PET-OMat-S (machine-learned potential) gives the (110) surface of MnRhNiAl [F-43m] (6.2 Å film) a surface energy of 1.79 J/m².

DFT-LDA predicts that the (10-11) surface of Ni2Se3 [R-3c] (7.5 Å film) (remark: doubtful: it includes the strain energy of another functional's geometry) has a surface energy of 0.84 J/m².

r2SCAN meta-GGA predicts that the (11-20) surface plane of KBaSb [P6_3/mmc, hexagonal] (8.9 Å film) has a surface energy of 0.46 J/m².

SevenNet-l3i5 (machine-learned potential) gives the (10-10) surface plane of ScMnGe [P-62m, hexagonal] (16.9 Å film) a surface energy of 1.51 J/m².

HSE06 hybrid DFT predicts that the (001) surface plane of HfTi2Sb [Cmcm, orthorhombic] (3.9 Å film) (remark: doubtful: it includes the strain energy of another functional's geometry) has a surface energy of 1.89 J/m².

PET-MAD-S 1.6 (machine-learned potential) predicts that the (10-10) surface plane of Mg3RhAl3Si2 [P-62m, hexagonal] (5.8 Å film) has a surface energy of 1.19 J/m².

PET-OMAD-S (machine-learned potential) gives the (10-10) surface plane of Nb3CN2 [P-62m, hexagonal] (8.9 Å film) a surface energy of 2.72 J/m².

r2SCAN+D3(BJ)-ATM predicts that the (0001) surface plane of Ag3ZnIn3 [P6_3/mmc, hexagonal] (11.1 Å film) has a surface energy of 0.92 J/m².

DFT (PBEsol) predicts that the (100) surface plane of LaRu2Ge2 [I4/mmm, tetragonal] (8.5 Å film) has a surface energy of 1.96 J/m².

HISS+SOC predicts that the (010) surface plane of CdZn2STe2 [Imm2, orthorhombic] (12.8 Å film) (remark: doubtful: it includes the strain energy of another functional's geometry) has a surface energy of 0.34 J/m².

HSE06 hybrid DFT gives the (100) surface plane of La2Ni2Ga [Cmmm, orthorhombic] (7.9 Å film) (remark: doubtful: it includes the strain energy of another functional's geometry) a surface energy of 1.07 J/m².

HSE06 hybrid DFT gives the (11-20) surface plane of LaIrZn [P-6m2, hexagonal] (4.3 Å film) (remark: doubtful: it includes the strain energy of another functional's geometry) a surface energy of 0.79 J/m².